DFT results

Within HSE06 on r²SCAN geometries, a Zn atom (bonded to 4 O at 1.90 to 2.10 Å) in indium zinc oxide (amorphous, 1 In per 3 Zn) (non-defective cell, melt-quench realization 3) (remark: such values missed their lab check; a learned potential made the glass; the sign means little, as η is near 1) is found to have a nuclear quadrupole coupling constant C_Q of ⁶⁷Zn of -19.2 MHz.
Within DFT (PBEsol), Si substituting for Co at the coincidence interface of Si-terminated CoSi2(111) with Ta-terminated WC-type TaN(0001) (0.86 nm² per antisite atom, 7:12 surface unit cells, rotation angle 10.9°, misfit strains of -2.2% and -2.2% taken up by TaN) (remark: the same calculation in r2SCAN missed its lab check; an idealized interface, with no sites tried inside the TaN; the conductor would break within itself first) is found to have a Rice–Wang change in the work of separation per antisite atom on the CoSi$_2$ fracture surface (negative if embrittling) of -0.82 eV.
A pair made of N substituting for O and Si substituting for Al in α-Al$_2$O$_3$ (R$\bar{3}$c) (charge state 0, C1 symmetry) was studied in RPBE at r²SCAN's lattice, where its silicon–nitrogen bond distance in the defect center equals 1.724 Å.
a free-standing ($\bar{1}$11) slab of monoclinic (P21/c) HfO$_2$ with 3 cation layers (pristine surface) was studied in r²SCAN+rVV10 (remark: not checked against measurements), where its surface stress f along the 6.69 Å cell axis (f > 0 for tension) equals 3.94 N/m, its tension-positive surface stress at right angles to the cell's 6.69 Å side equals 2.40 N/m and its magnitude of the shear component of the surface stress along the 6.69 Å axis equals 0.09 N/m.
Within rev-vdW-DF2//r²SCAN+rVV10, the reaction H* + H* → H2(g) (recombinative desorption) at facing atoms of two dimer rows (Si-H and Si-H) on otherwise unpassivated Si(001)-(2×1) (in-plane supercell area 2.36 nm²) (remark: not checked against measurements; a bare dimer is flat rather than buckled in some state; a state with two lone dangling bonds may have a lower, spin-polarized form; includes a rearrangement after desorption; its electronic state is in doubt) is found to have an E$_{des}$ of the gaseous product of -0.47 eV.
Within DFT (r2SCAN), Si-doped polar orthorhombic HfO$_2$ (Pca2₁) with Si on 6.25% of cation sites ((001) film, ε$_{xx}$ = ε$_{yy}$ = -1%, single SQS cell (Hf$_{30}$Si$_2$O$_{64}$)) (remark: not checked against measurements) is found to have an ε$_r$^S (static, mean) of 23.6, a clamped out-of-plane dielectric constant of the film (static) of 26.6, a ⟨ε$_∞$⟩ of 4.62, a low-frequency dielectric constant along [100], the long axis, at constant strain of 18.4, an ε$_b$ at fixed strain (static) of 25.9 and a static dielectric constant along the polar c axis at fixed strain of 26.6.
the gas-phase dissociative ionization e⁻ + Mg(OH)(OMe) → Mg(OMe) + OH⁺ + 2 e⁻ was studied in ωB97M-V//ωB97X-D3(BJ) (remark: not checked against measurements), where its minimum energy thermochemically required for the reaction at 0 K equals 17.66 eV.
Within rev-vdW-DF2, an adlayer of NH on the Si-terminated (10$\bar{1}$2) surface of TaSi$_2$ (slab cell with a surface area of 1.53 nm²) (remark: not checked against measurements; the surface itself rearranges) is found to have a ΔE$_f$ per adsorbate at 17.7 nm^-2 vs. NH$_3$(g) and H$_2$(g), mean of -0.27 eV.
the conversion of [Zr(C$_2$O$_4$)(OH)$_2$(H$_2$O)$_3$] to [Zr(C$_2$O$_4$)(OH)$_3$(H$_2$O)]⁻ in water by H⁺ dissociation coupled with H$_2$O elimination (ligand, in any protonation state: oxalate) was studied in ωB97M-V/SMD//B3LYP-D4 with 12 explicit outer waters plus a DLPNO-CCSD(T) correction found without them (remark: the same calculation in ωB97M-V/SMD missed its lab check; the method's mean absolute error on like measurements is 1.9 log units), where its acid ionization constant (pK_a) at 25 °C equals 6.5.
Within PBEsol (partly with r²SCAN force constants) + T-matrix and Boltzmann transport, P substituting for N in beta-Si$_3$N$_4$ (P6$_3$/m) (6h N site, charge +1, 1 unpaired electron, no free-carrier scattering, averaged over directions) (remark: the same calculation in r2SCAN missed its lab check on dopants that give free carriers; the defect's scattering is probably a little low; leaves out scattering by the defect's spin or reorientation; this method makes the pure crystal's conductivity far too high; rough, as an atom is too loosely held to be harmonic) is found to have a lattice heat conductivity for 1 × 10¹⁷ defects per cubic centimetre at 300 K of 162 W/(m K), a lattice thermal conductivity κ$_L$ (300 K, 1e18 defects/cm³) of 158 W/(m K), a k$_L$ (300 K, defect conc. 1e19 cm⁻³) of 131 W/(m K) and a lattice heat conductivity for 1 × 10²⁰ defects per cubic centimetre at 300 K of 63.0 W/(m K).
Within PBE0-D3(BJ)//ωB97X-D3(BJ), the gas-phase dissociative electron attachment e⁻ + IMe → C4H5N2⁻ (SMILES C[N+]1=[C-][N]C=C1) + CH3 (parent molecule: 1,3-dimethylimidazol-2-ylidene) (remark: not checked against measurements) is found to have a minimum energy thermochemically required for the reaction at 0 K of 1.55 eV.
CO(ads) → C(ads) + O(ads) on Ru(0001) was studied in optB88-vdW//rev-vdW-DF2 (remark: the same calculation in rev-vdW-DF2 missed its lab check), where its reaction barrier measured from the adsorbed reactant equals 2.13 eV and its E$_{TS}$ relative to the gas-phase reactant equals 0.14 eV.
subsurface interstitial H under the Al(111) surface (2.0 H atoms/nm², most stable site up to 2.15 Å deep) was studied in rev-vdW-DF2, where its largest host-lattice atomic displacement u$_{max}$ equals 0.27 Å and its host deformation energy equals 0.17 eV.
Within DFT (r2SCAN), an O atom (bonded to 1 Ga and 3 Zn; 3.00 Å from the defect) at interstitial H (charge -1; as H on metal; nearest metals Zn at 1.7 Å, In at 2.0 Å, In at 2.6 Å, Zn at 3.0 Å and Ga at 3.1 Å) in amorphous mixed oxide of indium, gallium and zinc in the atomic proportions 5:1:6 (remark: not checked against measurements; a learned potential made the glass; usually not the lowest form at this charge; without the cell's charged background, about 0.2 eV higher per unit of positive charge; with the core hole its sign may differ) is found to have a ΔE$_B$(O 1s, initial state) with respect to the pristine-film O average of 0.80 eV and a defect-induced initial-state shift in the O 1s binding energy of the same atom of -0.07 eV.
Within rev-vdW-DF2, Mo/N-terminated β-Mo$_2$N(001) with adsorbed Mo(NH$_3$)Br is found to have a net atoms-in-molecules (AIM) charge of the adsorbate of -0.08 e, a work function change upon adsorption at one adsorbate per 1.08 nm² of -0.83 eV and a largest harmonic frequency of the adsorbed species of 3443 cm⁻¹.
the gas-phase reaction InCl2(OSiMe3) → InCl2 + OSiMe3 was studied in PBE0-D3(BJ) (remark: not checked against measurements), where its reaction enthalpy for bond cleavage at 298 K equals 340.4 kJ mol⁻¹ and its ΔS of reaction at T = 298 K and p = 1 bar equals 183 J/(mol K).